DFT results

Q: What does PET-MAD-S 1.6 (machine-learned potential) give for Cu3AlS4 in I-42m (+0.75% uniaxial strain along [001])?
A: The lowest zone-centre optic mode frequency (negative when imaginary) is 94.31 cm⁻¹.

Task: estimate the MACE-MPA-0 (machine-learned potential) result for Ga2Si2O7 in Fd-3m.
Answer: lowest zone-centre optic mode frequency (negative when imaginary) -137.0 cm⁻¹

Q: What does EAM (force field) give for AgCuAl2 in R3m (remark: doubtful: it relaxed to a cell whose proportions differ from the given one's by over 8%)?
A: The bulk modulus B is 111 GPa.

Q: What does r²SCAN+D3(BJ) give for Hf2Se3Te3Ti in P3m1 (P = 2 GPa) (remark: without LO-TO splitting)?
A: The maximum zone-center phonon frequency (no LO-TO splitting) is 281 cm⁻¹.

Q: What does HSE06 give for C6SiSn3 in R3m?
A: The mean atomic volume is 12.9 Å³ per atom.

Task: estimate the HISS result for delta-Al3Pd2 in P-3m1.
Answer: calculated band gap E_g 0.00 eV

Q: What does rev-vdW-DF2 give for Mg2VN3 in C2/c (remark: doubtful: it includes the strain energy of another functional's geometry)?
A: The E_form is -1.08 eV/atom.

Q: What does r2SCAN give for Ga2MgO6Sn in R3 (remark: without LO-TO splitting)?
A: The maximum zone-center phonon frequency (no LO-TO splitting) is 676 cm⁻¹.